DFT results

## Ta7B2C6 (P-3m1)
r²SCAN results
crystal density: 14.07 g/cc
decomposition energy (negative if stable): 20 meV/atom
cohesive energy per atom: 8.27 eV atom⁻¹
DOS at the Fermi level: 0.31 per eV per atom